Computed values

amorphous HfO2 with 6.7×10¹⁴ OH/cm², reaction SiMe2(C2H4CF3)(NMe2) → SiMe2(C2H4CF3)* + NMe2* (SiMe2(C2H4CF3)(NMe2) = (dimethylamino)dimethyl(3,3,3-trifluoropropyl)silane), in-plane cell area 1.19 nm², pressure of the gas 10 Pa by transition-state theory on optB88-vdW//r2SCAN+rVV10 (remark: r2SCAN+rVV10 missed its lab check on sticking probabilities; one patch of a glass that a learned potential made; other bonds change too; the saddle covers only part of the step; with estimated vibrations) => log10 of the rate constant of the reaction from the adsorbed state in s⁻¹ (250 °C) 3.2